| Compound | Space group | Case | Functional | Remark | Result |
|---|---|---|---|---|---|
| La₂RuSe | P4/mmm, No. 123 | - | r2SCAN+SOC | - | volume per atom 27 A^3/atom |
| scheelite-type BaWO4 | I41/a | -3% biaxial strain in the (001) plane, other dimensions held | evGW0@r2SCAN | - | calculated minimum direct energy gap 7.487 eV |
| RbTlO₂ | R3̄m, No. 166 | in the unit cell of RbLaO₂ | GGA-PBEsol | doubtful | directionally averaged hole effective mass (harmonic mean) 1.531 m_0 |
| InGaAsSb | P4mm, No. 99 | under biaxial strain of -0.75% in the (001) plane | HSE06 | - | volume per atom 26 A^3/atom |
| TiMoSeTe₃ | P3m1, No. 156 | - | r2SCAN+rVV10 | - | volume per atom 25 A^3/atom |
| ZrTiN₂ | P6̄m2, No. 187 | - | LDA | - | formation energy from the elements -2.1 eV atom⁻¹ |
| Zr₆Al₂GaC₃ | C2/m, No. 12 | under biaxial strain of -2% in the (001) plane | r²SCAN | - | N(E) within ~0.4 eV of E_F 0.370 states/eV per atom; strain energy per atom 13.17 meV per atom; average in-plane stress (tensile positive) -6.244 GPa |
| Ta3Fe3Ni3AlGa2 | Imm2 | - | GGA-PBEsol | - | magnetic moment per atom 0.3 μB per atom |